clean Mo(110) surface, C atom (bonded to 3 F and C; C-F 1.34 to 1.36 Å, C-C 1.51 Å) of intact adsorbed hexafluoroacetylacetone (enol), adsorbate coverage of 0.89 per nm² | RPBE ΔSCF on r2SCAN+rVV10 geometries (remark: its lab check passed, but had no case like this) | C 1s XPS peak position on a Fermi-referenced binding-energy scale calibrated with one measured line: 291.31 eV
isolated W adatom on W(110) with 0.25 ML of Cu substituted into the surface layer | RPBE (remark: not checked against measurements; the added element's arrangement is assumed) | minimum activation energy for surface diffusion by hopping: 1.286 eV | E_a (exchange mechanism, adatom with surface atom): 0.946 eV
diamond cubic Si in Fd-3m, S on Si's site next to a vacancy of Si, charge -1, spin 1/2, about Cs symmetry, nucleus: Si with 3 Si at 2.36 to 2.43 Å, with the most spin, mean of 2 alike | r2SCAN on HSE06 geometries (remark: sensitive to the k-mesh) | net unpaired spin inside the atomic Voronoi polyhedron: 0.239 electrons
α-cristobalite SiO2(101) with 4.9 single silanols per nm², N atom (bonded to 2 C and Al; accepting an H bond from O; one of 2 alike) of intact adsorbed Al(NMe2)3, coverage 0.61 per nm² | r2SCAN on r2SCAN+rVV10 geometries (remark: at best metastable, as a reacted form is lower) | Bader effective charge of nitrogen in the ground state: -1.43 e | final-state Bader charge of N, including the core-hole charge: -1.27 e | increase in the adsorbate's Bader electron population with the core hole (an overestimate of the charge transfer): 0.12 | initial-state N 1s CLS range over like atoms (max − min): 0.07 eV
reaction Ru(acac)3* + H* → Ru(acac)2* + Hacac* on Ru(0001), Hacac: acetylacetone (enol), acac: acetylacetonate | harmonic transition-state theory on RPBE//rev-vdW-DF2 (remark: an adsorbed state has a lower form, perhaps behind a barrier; only an estimate, as no saddle converged) | base-10 logarithm of the per-site forward rate constant in s⁻¹ at 200 °C and unit coverages: 3.4 | base-10 logarithm of the per-site forward rate constant in s⁻¹ at 300 °C and unit coverages: 5.1 | base-10 logarithm of the per-site forward rate constant in s⁻¹ at 400 °C and unit coverages: 6.3
amorphous InGaZnO4 of low density (4.75 g/cm³), H atom (of a hydroxyl; nearest O at 0.990 and 1.81 Å; its O has Ga at 1.94 Å (which has 4 O), Zn at 2.07 Å (4 O), Zn at 2.44 Å (5 O)) at interstitial H (charge -1; as a hydroxyl; nearest metals Ga at 2.4 Å, Ga at 2.5 Å, Zn at 2.5 Å, Zn at 3.2 Å and In at 3.4 Å) | HSE06 on r2SCAN geometries (remark: such values missed their lab check, which had only other elements; a learned potential made the glass; metals trap two of the electrons, and in HSE06 such forms are almost never as stable as charge +1; includes a lasting rearrangement of the glass) | ²H quadrupolar coupling constant (C_Q): 0.224 MHz | electric field gradient asymmetry parameter: 0.04
HfZrO4 in Pc, Al on Zr's site, polar orthorhombic phase, Hf and Zr in alternate (001) planes, charge 0, spin 1/2, about C1 symmetry, nucleus: Zr with 7 O at 2.00 to 2.47 Å, 2.47 Å from the atom with the most spin | hybrid DFT (HSE06) (remark: a lower, rearranged state exists; the isotropic part is numerically unsure by about 3 MHz; the isotropic part lacks core polarization) | isotropic ⁹¹Zr HFCC: 5.53 MHz
polar orthorhombic hafnium oxide in Pca2₁, orthorhombic, C at the O position, charge +1, spin 1/2, on the O site with 4 Hf at a mean 2.18 Å, about C1 symmetry, nucleus: Hf with 6 O at 2.05 to 2.25 Å and 1 C at 2.36 Å, 2.36 Å from the atom with the most spin | hybrid DFT (HSE06) (remark: the electron may be partly the host's own; the isotropic part lacks core polarization) | smallest-magnitude principal value of the ¹⁷⁷Hf hyperfine tensor: 69.5 MHz | principal component of A(¹⁷⁷Hf) with the second-largest magnitude: 70.8 MHz | ¹⁷⁷Hf A-tensor eigenvalue of largest magnitude: 94.4 MHz
4H-SiC in P63mc, Al on Si's site next to interstitial C, 4H polytype, charge -1, Cs symmetry, local vibrational mode: the 2nd highest of 2, in a phonon gap | PBEsol at r2SCAN's lattice (remark: its lab check passed, but had no case like this) | harmonic vibrational wavenumber: 646 1/cm
the gas-phase ion-pair formation e⁻ + InMe(OMe)2 → In(OMe)2⁻ + CH3⁺ + e⁻ | B2GP-PLYP-D3(BJ)//ωB97X-D3(BJ) (remark: not checked against measurements) | thermochemical reaction threshold ΔE(0 K): 9.75 eV
benzaldehyde adsorbed on amorphous Si3N4 with 4.3 NH2 and 4.3 NH per nm², coverage 0.86 per nm², intact | ωB97M-V//r2SCAN+rVV10 (remark: not checked against measurements; one small patch, and a learned potential made the glass; the surface is metastable, as it has a lower form; at best metastable, as a reacted form is lower in r2SCAN+rVV10) | adsorption energy, negative when adsorption is favourable: -0.86 eV
clean (010)-oriented NiSi surface (Pnma convention, b shorter than a and c), surface Si atom (bonded to 4 Ni and Si, and to F of the adsorbate; 0.1 Å above the adsorbate-free surface's top heavy atom) beside reacted BF3 (split into BF2 (on Si) and F (on Si)), adsorbate coverage of 0.89 per nm² | r2SCAN+rVV10 (remark: the thin slab distorts; the surface is metastable, as it has a lower form; other products may be lower) | smallest bonded Si–Ni distance: 2.26 Å | longest Si–Ni bond: 2.44 Å | internuclear distance of the silicon-silicon bond: 2.49 Å | substrate–adsorbate bond distance d(Si–F): 1.61 Å
beta-gallium oxide, interstitial N, net spin moment: 1 μB for charge +2, 2 μB for charge +1, metastable defect configuration for charge +2 | HSE06 + one-dimensional multiphonon theory (remark: the host also self-traps holes; other routes probably dominate; the repulsion is overstated; such values missed their lab check badly, and real capture can be far faster) | direct multiphonon hole capture cross-section at room temperature, charge state +1: 1.2e-20 cm² | direct multiphonon hole capture cross-section at 150 K, charge state +1: 4.5e-22 cm² | direct multiphonon hole capture cross-section at 450 K, charge state +1: 5e-20 cm² | hole capture coefficient C_p at room temperature by direct multiphonon capture, initial charge state +1: 7e-14 cm³/s | thermal activation energy of σ_p near 300 K, hole capture by the defect in charge state +1: 0.10 eV
Si–N bond cleavage by H2O in the hydrogen-rich nitride or polysilazane cluster model SiH₃-NHSiH₃ in aqueous solution, in neat water with 3 additional explicit waters, associative route | ωB97M-V/C-PCM//B3LYP-D4 (remark: this method missed its lab check) | Gibbs free energy of the reactant complex relative to the separated reactants at 25 °C: 28.7 kJ/mol | first transition-state Gibbs energy referenced to infinitely separated reactants (silicon–oxygen bond formation and 4 hydrogen transfers, 25 °C): 102.5 kJ/mol | Gibbs free energy of the first intermediate (adduct) relative to the separated reactants at 25 °C: 7.4 kJ/mol | ΔG‡(TS2) with respect to the separated reactants for Si–O bond formation at 25 °C: 90.9 kJ/mol | G(INT2, adduct) − G(separated reactants) at 25 °C: 74.3 kJ/mol | ΔG of the product complex vs. separated reactants (25 °C): -0.6 kJ/mol
freestanding (111)-oriented ZrO₂ thin film 5 cation layers thick, cut from the ferroelectric orthorhombic Pca2_1 phase, polar c axis, 1 × (3 O → 2 N) per 46 Å² cell on each surface | one-shot HSE06 on r2SCAN+rVV10 orbitals and geometries (remark: not checked against measurements; it may have no barrier to the lower form; only metastable; the k-mesh can miss a band edge) | ionization potential of the positively poled surface: 6.82 eV | ionisation energy I of the surface with negative bound charge: 6.65 eV | electron affinity (EA) on the face with positive polarisation charge: 2.28 eV | E_ea (negatively polarised face): 2.11 eV | computed band gap E_g (counting any surface states): 4.5 eV
interstitial hydrogen in amorphous indium zinc oxide (In:Zn = 1:2), 156-atom supercell, sample 7, E_F at the CBM, referenced to ½H₂ | DFT (r2SCAN) (remark: a learned potential made the glass; not checked against measurements; the trap may ionise in a larger cell; includes a lasting rearrangement of the glass) | defect formation energy at the lowest-energy site (q = -1, OH beside two trapped electrons): 0.30 eV